1. indium zinc oxide (amorphous, 5 In per 1 Zn), O atom (bonded to 3 In and 1 Zn at 2.04 to 2.22 Å), pristine structure from quench run 5: r2SCAN with semicore states (remark: such values missed their lab check; a learned potential made the glass; the sign means little, as η is near 1) ¹⁷O NMR quadrupolar coupling parameter C_Q 2.29 MHz
2. amorphous InGaZnO<sub>4</sub> (a-InGaZnO<sub>4</sub>), O atom (bonded to 1 Ga and 2 Zn; 3.11 Å from the defect) at interstitial H (charge -1; as H on metal; nearest metals Ga at 1.7 Å, Zn at 1.7 Å, Zn at 2.7 Å, Ga at 3.3 Å and Ga at 3.3 Å): LAK on r2SCAN geometries (remark: such values missed their lab check; a learned potential made the glass; usually not the lowest form at this charge; includes a lasting rearrangement of the glass) ¹⁷O NMR quadrupolar coupling parameter C_Q 4.91 MHz